DFT results

As3 B2 Ga4 Sb3 (P3m1, trigonal) / r2SCAN+SOC (remark: doubtful: it includes the strain energy of another functional's geometry) / formation energy 0.11 eV per atom